Calculated properties

Task: estimate the DFT (r2SCAN) result for Ca3PtIn3Sn2 (P-62m).
Answer: shear modulus of elasticity 37.7 GPa, elastic modulus 93.0 GPa, Poisson's ratio (μ) 0.23, ρ 6.58 g/cm^3, bulk modulus (K) 58.0 GPa and AU 0.16